Simulation summary

r2SCAN+rVV10 run on SiF4 adsorbed on hydroxylated wurtzite ZnO(0001) with 5.6 bridging OH per nm², intact molecule, surface coverage 0.92 nm^-2 (remark: the slab has an unscreened polarization field; a bond of the surface opens) finished: shortest bond from adsorbate Si to surface O = 1.70 Å, largest change in Si-F bond length on adsorption = 0.126 Å